Calculated properties

m-HfO2(-111) with 2.3 terminal and 2.3 bridging OH nm⁻², after Br substitution of 4.6 OH nm⁻², reaction OH(surface) + 1/2 Br2(g) → Br(surface) + 1/2 O2(g) + 1/2 H2(g), 1.31 nm² cell / HSE06//r2SCAN+rVV10 (remark: not checked against measurements) / mean reaction energy (from zero up to this coverage): 1.82 eV